Simulation summary

[r²SCAN+rVV10] BaMn2Bi2 [I4/mmm, no. 139], 2 GPa: magnetization M = 0.00 μB/atom
[SCAN] LaNi2P2 [I4/mmm, no. 139]: density of states N(E) averaged over approximately EF ± 0.2 eV = 0.395 states/eV per atom
[PET-OMAD-S+D3(BJ) (machine-learned potential)] InGa3Sb4 [I-42m]: elastic stiffness coefficient c44 = 33.02 GPa, maximum zone-centre phonon frequency ω_max of the modelled cell = 226.4 1/cm, ν (Hill average) = 0.292, estimated Vickers hardness (empirical correlation) = 3.682 GPa, aggregate compressional wave velocity VP = 3.771 km/s, transverse sound velocity vt of the polycrystalline aggregate = 2.045 km/s
[PBEsol] Rb3TaTeSePo2 [Cm, no. 8] (remark: doubtful): direction-averaged optical dielectric constant = 5.234, directionally averaged long-wavelength refractive index = 2.288
[PBEsol] Ga2InNSb2 [Cm]: density of states N(E) averaged over approximately EF ± 0.4 eV = 0.100 states/eV per atom
[r²SCAN+rVV10+SOC] C3ClN [P21/m, no. 11]: electron band mass = 1.12 m₀
[r2SCAN] Ba2Mg2SeS3 [Pmm2, no. 25], +2% axial strain along [001] at fixed cross-section: static dielectric constant κ = 13.6
[r²SCAN+rVV10] NbPt2S3Se3 [P3m1, no. 156]: density of states N(E) averaged over approximately EF ± 0.2 eV = 0.267 states/eV per atom